With r2SCAN on r2SCAN+rVV10 geometries, we obtain for a C atom (bonded to 3 H and N; C-N 1.45 Å; one of 3 alike) of intact adsorbed Al(NMe2)3 on Ru(0001)-p(2×2)-O (θ = 1/4, hcp sites) (coverage 0.99 per nm²) a net Bader charge of the carbon atom in the ground state of 0.36 e, a Bader atomic charge q(C) in the core-hole final state, hole charge counted of -0.73 e and a number of electrons gained by the adsorbate on core-hole formation from Bader analysis, which overestimates the charge transfer of 0.53.
Calculations on an O vacancy near the interface of amorphous Al2O3 on amorphous In3GaZn2O8 (2.4 Å into the amorphous In3GaZn2O8 from interface 2, total charge 0, reaction: the O vacancy + H2 → 2 H on its cations) with r2SCAN (remark: one path at one site in one model; not checked against measurements) yield an Ea,fwd of 1.37 eV, a reverse activation energy of 0.91 eV and a reaction energy (negative = exothermic) of 0.46 eV.
With RPBE//rev-vdW-DF2, we obtain for the surface step AlH2(N(CH3)2)* → AlH(N(CH3)2)* + H* on the Al/Sc-terminated Al3Sc(111) surface an ETS − EIS, with the adsorbed reactant as initial state of 0.28 eV and an Ea,app (from the gas-phase reactant) of -0.82 eV.
With PBE0-D3(BJ)//ωB97X-D3(BJ), we obtain for the gas-phase silylation Ir(acac)(CO)2 + SiH4 → Ir(SiH3)(CO)2 + Hacac (Hacac: acetylacetone (enol), acac: acetylacetonate) (remark: not checked against measurements) a relative enthalpy ΔH of the singlet TS in step 2 of 2 at 298 K (separated reactants as zero) of 99.2 kJ mol⁻¹.